Simulation summary

* unpassivated, adsorbate-free Si(001) surface, 2×1, reaction AsH3(g) → AsH2* + H* (dissociative adsorption) at neighbouring atoms of two dimers in one row (bare Si and bare Si), in-plane supercell area 2.36 nm²: RPBE//r2SCAN+rVV10 (remark: not checked against measurements) adsorption energy before reaction (negative if bound) -0.43 eV